DFT results

According to r2SCAN+rVV10, the band of the symmetric Si-C stretch of CH3 bonded to Si (mixed with the symmetric Si-O stretch of O bonded to two Si; one mode per cell) at the reacting site before the step O-SiMe3* + SiH(NMe2)3 → O-SiH(NMe2)2* + SiMe3(NMe2) (earlier: SiMe3(NMe2) binds at O-H and loses NMe2 as HNMe2) on α-cristobalite SiO2(101) surface with 4.9 single silanol groups per nm² (slab model with a cell area of 1.6 nm²) has a bond length averaged over the stretching bonds of 1.860 Å and a k_∥ (Cartesian, interatomic, along the bond) of 15.3 eV/Å².
According to HSE06 on r2SCAN geometries, an O atom (bonded to 3 In and 1 Zn at 1.98 to 2.27 Å) in amorphous In-Zn-O with In:Zn = 1:1 (defect-free quenched configuration #7) (remark: such values missed their lab check; a learned potential made the glass) has a C_Q (e²qQ/h) of ¹⁷O of -2.65 MHz.
At the TASK level, a regular Si atom (as a self-trapping site) near the interface of SiO2 on Si3N4 (0.8 Å into the amorphous SiO2 from interface 2, at a site bonded to 1 N + 3 O) (remark: one site in one model; shallow levels aren't counted) shows a q(E_F = E_VBM), a-Si3N4 of 0.00 e and a stable charge state at the CBM of amorphous Si3N4 of -1 e.
At the r2SCAN+rVV10 level, one Cl atom on defective freestanding ML h-BN (single V_N) (relaxed defect asymmetric between its two sides, one designated the upper) (remark: barely checked against measurements) shows an energy required to remove the atom from its most stable site to the free-atom state of 4.61 eV, an adsorption energy referenced to ½ Cl2, at the deepest site of -3.32 eV and a ΔE_trap at the deepest site (relative to a pristine-sheet adatom, negative if trapped) of -3.98 eV.
According to PBEsol with a finer k-mesh on r2SCAN+rVV10 geometries, a polar o-phase (Pca21) Hf0.5Zr0.5O2 (001) layer between two grounded Si-terminated CoSi2 (001) contacts (8 cation planes thick, ordered alloy, fluorite-type CoSi2 strained to fit the film, abrupt single-domain model, polarization counted from cubic fluorite, with 1/2 O added for each outermost cation at its top interface, polarized away from the top interface) (remark: not checked against measurements; the electrode is strained by up to 5.1%; includes any change in the interface's reconstruction) has an uncorrected oxygen incorporation energy at the stoichiometric interface with respect to O2 at 0 K of -3.73 eV per O added.
At the HSE06 on r2SCAN geometries level, an O atom (bonded to 2 Ga and 1 Zn at 1.83 to 1.94 Å) in amorphous Ga-Zn-O with Ga:Zn = 1:1 (defect-free quenched configuration #8) (remark: such values missed their lab check; a learned potential made the glass) shows a C_Q (e²qQ/h) of ¹⁷O of 5.40 MHz.
At the r2SCAN+rVV10 level, the reaction Cl* + AlMe2* → AlMe2Cl (ligand's removal by a reducing agent's fragment; following AlMe2Cl → AlMe2* + Cl*; the grafted Al is bonded to three Rh of the surface) on clean Rh(111) (0.99 nm² simulation cell) (remark: r2SCAN+rVV10's magnetism here may be an artefact) shows a ν_i(TS), lower bound of 89 cm^-1.
At the DD-PBE0 on HSE06 geometries level, the W_{Ga} defect in β-gallium sesquioxide (charge +1, spin 1, on the Ga site with 6 O at a mean 2.00 Å, about C1 symmetry, nucleus: Ga with 4 O at 1.83 to 1.85 Å, 3.38 Å from the atom with the most spin) shows a C_Q(⁶⁹Ga) of 15.4 MHz and a spin-up minus spin-down electron count in the atom's Voronoi cell of 0.006 electrons.
According to HSE, a missing Ge atom close to the GeO2/Ge(001) heterointerface (Ge side of interface 1, 3.5 Å in, site bound to 4 Ge) (remark: one site in one model) has a net magnetic moment (spin only) in charge state -3 of 1 Bohr magnetons, a nearest Ge–Ge spacing across the vacancy for q = -3 of 3.23 Å and a largest atomic Hirshfeld spin population, on Ge, charge state -3 of 0.18 Bohr magnetons.
At the RPBE//r2SCAN+rVV10 level, the reaction O-In(NMe2)2* + H2O → O-In(NMe2)(OH)* + HNMe2 (co-reactant's ligand exchange; following O-H* + In(NMe2)3 → O-In(NMe2)2* + HNMe2; the grafted In is bonded to one O and one OH of the surface) on hydroxylated rutile SnO2(110) with 4.7 terminal OH and 4.7 bridging OH per nm² (1.29 nm² simulation cell) (remark: r2SCAN+rVV10 missed its lab check on barriers; sensitive to the slab's thickness; the starting fragment isn't quite the equation's) shows an E_a from the adsorbed state of 0.30 eV, a ΔE‡ measured from the infinitely separated reactants of -0.06 eV, a barrier for the back reaction of the adsorbed products of 0.57 eV and an energetic span of the reaction path, desorption included (largest rise from any state to a later one) of 0.30 eV.
According to LAK on r2SCAN geometries, a Ga atom (bonded to 5 O; 3.51 Å from the defect) at an O vacancy (charge +2; the missing O was bonded to 1 In, 1 Ga and 1 Zn; nearest metals Zn at 1.7 Å, Ga at 1.9 Å, In at 2.3 Å, Ga at 3.5 Å and Ga at 3.8 Å) in amorphous In-Ga-Zn-O (In:Ga:Zn = 2:3:1) (remark: such values missed their lab check; a learned potential made the glass) has a ⁷¹Ga C_Q of 12.7 MHz.
At the r²SCAN level, an O atom (bonded to 1 In, 1 Ga and 1 Zn; 2.91 Å from the defect) at an O vacancy holding one H (charge -1; as H on metal; the missing O was bonded to 1 In, 1 Ga and 1 Zn; nearest metals Ga at 1.7 Å, In at 2.2 Å, Zn at 2.4 Å, Zn at 3.1 Å and Zn at 3.2 Å) in amorphous In-Ga-Zn-O (In:Ga:Zn = 1:1:2) (remark: not checked against measurements; a learned potential made the glass; it may ionize in a larger cell; metals trap two of the electrons, and in HSE06 such forms are almost never as stable as charge +1; without the cell's charged background, about 0.2 eV higher per unit of positive charge; with the core hole its sign may differ) shows an O 1s binding energy shift in the initial-state approximation, relative to the O mean in the pristine film of -0.35 eV and a ΔE_B(O 1s, initial state) with respect to the same site in the defect-free cell of -0.08 eV.
At the r²SCAN level, an O atom (bonded to 1 In and 3 Zn at 1.90 to 2.06 Å) in amorphous In-Ga-Zn-O (In:Ga:Zn = 2:1:3) (defect-free quenched configuration #3) (remark: such values missed their lab check; a learned potential made the glass) shows a C_Q (e²qQ/h) of ¹⁷O of 1.71 MHz and an asymmetry parameter η of the electric field gradient tensor of 0.79.
At the HSE06 ΔSCF on r2SCAN+rVV10 geometries level, a C atom (bonded to 3 H and N; one of 8 alike) of intact adsorbed Ti(NMe2)4 on GaAs(110) (clean surface) (surface coverage 0.74 nm⁻²) (remark: its lab check passed, but had no case like this) shows a binding energy E_b of the carbon 1s level with respect to the vacuum level of the surface without adsorbates (calibrated to one measured line) of 291.20 eV.
According to HSE, F on O's site next to a vacancy of O in α-Al2O3 [R-3c] (net spin 0 μB at charge +3 and 1 μB at charge +2, in a metastable form at charge +3) (remark: the pair isn't bound at some charges; such values missed their lab check) has a photoluminescence linewidth at 0 K for recombination of a conduction-band electron with the defect in charge state +3 of 0.76 eV and a full width at half maximum of the emission band at 0 K for hole capture at charge +2 of 0.75 eV.
According to r2SCAN+rVV10 on r2SCAN geometries, cleavage along a (100) plane doped with P at Cu sites in copper (Cu) [Fm-3m] (3.92 P atoms/nm² (1 per 4 primitive surface cells), charge-neutral supercell, cleaved between atomic layers 1.79 Å apart) (remark: not checked against measurements) has a change in rigid work of separation per P atom relative to the pure crystal of -0.84 eV, a critical stress σ_c for rigid cleavage, estimated at the r²SCAN peak-stress opening of 21.9 GPa and a relative change in peak traction compared with the pure crystal, estimated at the r2SCAN peak opening of -13.1 %.